First-principles data

1. the reaction HCHO* → CH2* + O* on Rh(111) precovered with 1.9 (MeCp) per nm², 1.57 nm² cell: optB88-vdW//rev-vdW-DF2 (remark: the same calculation in rev-vdW-DF2 missed its lab check on clean surfaces' barriers; the clean surface's cell may differ in width) energy of the transition state less that on the clean surface, both relative to the gas -0.05 eV